Formula & Functional & G0W0 quasiparticle lifetime of electrons 2 eV above the Fermi level [fs] & Single-shot GW inelastic MFP of excited electrons at 2 eV [nm] & Single-shot GW inelastic MFP of excited electrons at 5 eV [nm] & G0W0 hole lifetime at 2 eV [fs] & Hole IMFP at 2 eV (G0W0) [nm] \\
\hline
Ti$_{3}$GaC$_{2}$ MAX phase & G0W0 from r2SCAN & 8.5 & 2.5 & 0.5 & 10.4 & 3.5 \\